Calculated properties

Formula	Space group	Case	Theory	Remark	Result
Ni substituting for Al at the coincidence interface of RhAl(110) with O-terminated α-quartz SiO2(0001)	-	one solute atom per 1.25 nm², matched at 10:6 surface cells, rotated by 0°, SiO2 strained by 0.9% and -1.1%	PBEsol	not checked against measurements; an idealized interface, with no sites tried inside the SiO2; the partner has distorted	impurity segregation energy at the most favourable site with respect to a substitutional lattice site in bulk RhAl (negative = exothermic) 0.67 eV
the reaction H2O* + F* → HF* + OH* on Rh(100)	-	-	harmonic transition-state theory on r²SCAN+rVV10//rev-vdW-DF2	the same calculation in rev-vdW-DF2 missed its lab check on barriers; no saddle was found on the path	log10 of the backward rate constant in site⁻¹ s⁻¹ at 300 °C and unit coverages 13.1
diamond cubic Si	Fd-3m, #227	As-F pair (As_Si–F_i), spin magnetic moments of 0 and 1 μB in charge states +2 and +1, respectively	HSE06 + one-dimensional multiphonon theory	one charge is never the lowest (negative U); the pair isn't bound at some charges; such values missed their lab check badly, and real capture can be far faster	hole-capture cross section of the +1 charge state at 300 K, direct multiphonon process 7.6e-19 cm²; hole-capture cross section of the +1 charge state at 150 K, direct multiphonon process 2.5e-20 cm²; hole-capture cross section of the +1 charge state at 450 K, direct multiphonon process 3.5e-18 cm²; hole capture coefficient C_p at 300 K by direct multiphonon capture, initial charge state +1 1.2e-11 cm³/s; thermal activation energy of σ_p near 300 K, hole capture by the defect in charge state +1 0.11 eV
the gas-phase addition WOF4 + HF → W(OH)F5	-	-	ωB97X-D3(BJ)	-	q(W) (Hirshfeld, product) 0.96 e
Pb-substituted InAs (F-43m, 1.56% Pb occupancy on the In site, 2.8×10²⁰ cm⁻³)	-	periodic dopant array, charge state q = 0, cell fixed to the undoped r2SCAN+rVV10 lattice, no SOC	LAK on r²SCAN geometries	not checked against measurements; dopant states pin the Fermi level, so the carrier count is an estimate	energy change from undoped to doped crystal for the lowest majority-spin sublevel of the conduction band minimum -0.191 eV; spectral weight of the lowest CBM-derived majority-spin level 69 %; shift of the second-lowest majority-spin component of the split CBM relative to the undoped CBM 0.293 eV; share of spectral weight in the second-lowest sublevel of the split CBM, majority spin 30 %
lone Os ad-atom on Ir(111)	-	-	RPBE	the same calculation in r2SCAN+rVV10 missed its lab check on metal adatoms; functionals disagree on its spin	adatom binding energy relative to the free atom (negative = bound) -5.061 eV
gaseous Cr(CO)4(N2)⁻	-	anion of: tetracarbonyl(dinitrogen)chromium	ωB97M-V//ωB97X-D3(BJ)	-	ground-state spin multiplicity (2S + 1) 2
HfF4(-111)	-	reaction Hf* + 4 F* + 2 SiH4(g) → Hf vacancy + HfH2F2(g) + 2 SiH3F(g) at a top Hf atom (originally bonded to 6 F), 1.78 nm² cell	rev-vdW-DF2//r²SCAN+rVV10	r2SCAN+rVV10 missed its lab check on which materials etch	overall reaction energy, normalised to the number of atoms removed 4.52 eV
near-interface Si dangling bond (back bonds: 2 Si, 1 O) in HfO2 on Si(001)	-	0.4 Å into the Si from interface 1, the upper (001) face of Si against HfO2, total charge -1, reaction: Si-H + H in a bond of the channel → bare Si + H2	r²SCAN + transition-state theory with a kT/h prefactor	one path at one site in one model; the bonds that change differ from those named; the same calculation in HSE06 missed its lab check	decadic logarithm of the forward rate constant in 1/s, corrected for zero-point energy, at 125 °C 0.6; decadic logarithm of the forward rate constant in 1/s, corrected for zero-point energy, at 400 °C 5.8; zero-point-corrected log10 of the reverse reaction rate in s⁻¹ at 125 °C 7.0; zero-point-corrected log10 of the reverse reaction rate in s⁻¹ at 400 °C 9.7
AlN	P63mc	Ti on Al's site at the threading screw (c-type) dislocation, Burgers vector [0001], line along [0001], lowest core structure found, one defect per 10.0 Å of line	HSE06 on r²SCAN geometries	the same calculation in r2SCAN missed its lab check in Si	binding energy to the dislocation (positive = attractive) for a mid-gap Fermi level, charge state 0 at the core and +1 in the bulk 1.27 eV; binding energy to the dislocation in charge state +1 (positive = attractive) 1.19 eV; binding energy to the dislocation in charge state 0 (positive = attractive) 2.01 eV; binding energy to the dislocation in charge state -1 (positive = attractive) 3.45 eV
HfO2(-111) (monoclinic, fluorinated surface, 18.3 F/nm²)	-	reaction Hf* + 4 F* + 4 CF3COOH(g) → Hf vacancy + Hf(CF3COO)4(g) + 4 HF(g) at a top Hf atom (originally bonded to 6 F; already out on the surface, 6.3 Å from its lattice site), on a reconstructed surface, cell area 1.31 nm²	rev-vdW-DF2//r²SCAN+rVV10	r2SCAN+rVV10 missed its lab check on which materials etch; the surface has many rebuilt forms, and lower ones may exist; the surface is metastable, as it has a lower form	overall reaction energy, normalised to the number of atoms removed 2.93 eV
bilayer of PtSSe (Se-Pt-S from the bottom) on H-MoTe2 sliding from AbA BaC to AbA CbA stacking	-	atomic planes listed from the bottom, A/B/C for anions, layers strained to share one in-plane unit cell	r²SCAN+rVV10	not checked against measurements	interlayer binding energy for AbA BaC stacking 20.09 meV/Å²; energy barrier along the sliding pathway from the AbA BaC-stacked structure 27.47 meV per unit cell; sliding energy barrier per unit area from AbA BaC stacking 2.488 meV/Å²; sliding barrier (out of AbA CbA stacking) 6.52 meV per unit cell; ideal interlayer shear strength for sliding from AbA BaC stacking 494 MPa
RuTi	Pm-3m, #221	Ni substituting for Ru (NiRu), element-rich limits at μ_i = μ_i(pure element) or where a vacancy formation energy reaches zero, other compounds neglected	PBEsol on r²SCAN geometries	not checked against measurements	Ni impurity formation energy in the Ru-rich limit, referenced to bulk Ni 1.06 eV; Ni impurity formation energy in the Ti-rich limit, referenced to bulk Ni -0.45 eV
bare Co(0001) surface	-	C atom (bonded to H and 2 N; C-N 1.33 to 1.35 Å) of intact adsorbed 1,2,4-triazole, θ = 1.19 nm⁻²	r²SCAN ΔSCF on r²SCAN+rVV10 geometries	its lab check passed, but had no case like this	BE(C 1s) relative to the Fermi edge with single-line experimental calibration 285.85 eV
Al	Fm-3m	dissolved Cd	RPBE on r²SCAN geometries	the same calculation in r2SCAN missed its lab check on differences between solutes	equilibrium activation energy for diffusion by the vacancy mechanism, relative to its most stable site 1.02 eV
amorphous indium gallium zinc oxide with an atomic ratio of In:Ga:Zn = 2:1:2	-	O atom (bonded to 1 In and 2 Zn; 3.96 Å from the defect) at interstitial H (charge -1; as a hydroxyl; nearest metals Zn at 2.4 Å, In at 2.5 Å, Zn at 2.7 Å, In at 2.9 Å and In at 3.0 Å)	LAK on r²SCAN geometries	such values missed their lab check; a learned potential made the glass; it may ionize in a larger cell; metals trap two of the electrons, and in HSE06 such forms are almost never as stable as charge +1	nuclear quadrupole coupling constant C_Q of ¹⁷O 4.90 MHz
zinc-blende Si0.5Ge0.5	-	Zn substituting for Si (ZnSi), an ordered alloy, charge 0, spin 1, about C3v symmetry, nucleus: Si with 4 Ge at 2.37 to 2.41 Å, 2.37 Å from the atom with the most spin, mean of 3 alike	DD-PBE0 on HSE06 geometries	probably depends on the cell's size; the isotropic part lacks core polarization	²⁹Si isotropic hyperfine coupling constant 2.00 MHz; anisotropic part b of the silicon-29 hyperfine interaction (where A∥ = a + 2b) -0.61 MHz
aminated monoclinic HfO2(001), with 3.8 bridging NH2 and 3.8 bridging OH per nm², then modified (NH2 replaced by Br: 2.8 per nm²)	-	recoil ejection of Br from the surface, Br recoil perpendicular to and away from the surface, site 0.15 Å below the outermost atom, 2 Br–Hf surface bonds, cell area 1.06 nm², 0 K	RPBE on r²SCAN geometries	not checked against measurements	energy cost of removing a neutral bromine atom with all atomic positions fixed 4.40 eV
gaseous GaMeBr	-	name: bromo(methyl)gallium	G0W0@ωB97X-D3(BJ)//ωB97X-D3(BJ)	not checked against measurements	binding energy of occupied level 1 counted down from the HOMO, degenerate levels counted once 8.0 eV; binding energy of occupied level 2 counted down from the HOMO, degenerate levels counted once 10.4 eV; binding energy of occupied level 3 counted down from the HOMO, degenerate levels counted once 10.6 eV; binding energy of occupied level 4 counted down from the HOMO, degenerate levels counted once 10.6 eV; binding energy of occupied level 5 counted down from the HOMO, degenerate levels counted once 10.7 eV; binding energy of occupied level 6 counted down from the HOMO, degenerate levels counted once 11.4 eV
monoclinic ZrO2	P21/c	C on O's site next to Ge on Zr's site, charge -1, spin 1/2, on the O site with 4 Zr at a mean 2.21 Å, about C1 symmetry, nucleus: C with 1 Ge at 1.91 Å and 3 Zr at 2.32 to 2.50 Å, part of the defect and with the most spin	HSE06	this charge is never the stable one	principal ¹³C hyperfine coupling constant of smallest magnitude -14.0 MHz; ¹³C hyperfine principal value A_2 (intermediate in magnitude) -16.0 MHz; ¹³C hyperfine principal value A_zz (largest in magnitude) 170 MHz; core contribution to A_iso(¹³C) -72.2 MHz
rutile TiO2	P42/mnm	Pd on Ti's site, charge +2, spin 1, about Cs symmetry, nucleus: Ti with 6 O at 1.82 to 2.18 Å, 2.18 Å from the atom with the most spin, mean of 2 alike	HSE06	hardly checked against measurements for such a metal; a lower, rearranged state exists	isotropic hyperfine parameter a for ⁴⁷Ti 1.16 MHz; ⁴⁷Ti anisotropic hyperfine coupling b (A∥ = a + 2b) -0.05 MHz
amorphous InZnO_x (In/Zn = 1/3)	-	O atom (bonded to 3 In and 1 Zn; 3.12 Å from the defect) at an O vacancy (charge 0; the missing O was bonded to 2 In and 2 Zn; nearest metals In at 1.5 Å, In at 2.0 Å, Zn at 2.5 Å, Zn at 2.9 Å and Zn at 3.0 Å)	LAK on r²SCAN geometries	such values missed their lab check; a learned potential made the glass; includes a lasting rearrangement of the glass	nuclear quadrupole coupling constant C_Q of ¹⁷O 2.25 MHz
polar orthorhombic (Pca21) HfO2 with Ca on 6.25% of the cation sites and W on 6.25% of the cation sites	-	stress-free, one quasi-random Hf28Ca2W2O64 cell, uniform polarization reversal with the polar and spacer layers swapping roles	HSE06 on r²SCAN+rVV10 geometries	another path to the same state is lower	theoretical bandgap (at the transition state) 4.36 eV
hafnon (HfSiO4)	-	P-vacancy pair (PSi–VSi), net charge -3 e	r2SCAN	-	Bader effective charge of an individual Si atom at a distance of 1.1 Å from the defect center 3.23 e; Bader effective charge of an individual O atom at a distance of 1.4 Å from the defect center -1.38 e; Bader effective charge of an individual O atom at a distance of 1.5 Å from the defect center -1.38 e; Bader effective charge of an individual O atom at a distance of 1.7 Å from the defect center -1.38 e; Bader effective charge of an individual O atom at a distance of 2.4 Å from the defect center -1.38 e; Bader charge of one O atom 2.6 Å from the defect center (lower value of the 2 types at that distance) -1.49 e